DFT results

At the r2SCAN+rVV10 level, the etch step (*Si)SiCl3 + *Si-Cl → *Si-*Si + SiCl4(g), where the two that stay were already bonded before the step (SiCl4 leaving, with a neighbour's Cl; once the site has reacted with 2 HCl) on mono-Cl-terminated Si(100)-(2×1) (one Cl bonded to each dimer atom) (1.18 nm² cell) (remark: this method missed its lab check on desorption; includes the strain of a crowded layer) shows a reaction energy (to the separated products) of 1.07 eV and a desorption energy of the gaseous product of 0.31 eV. At the r2SCAN+rVV10 level, the reaction MoCl5 → MoCl4* + Cl* at a full inhibitor layer of butanethiol (bound by BuSH → C4H9S* + ½ H2; 5.6 per nm²), less one molecule per cell, on TiN(100) (clean surface) (1.78 nm² cell) (remark: not checked against measurements; other bonds change too; the inhibitors move aside, over an unknown barrier; the reference layer relaxed to a lower form) shows a reaction energy (from the separated reactants to the adsorbed products) of -2.81 eV.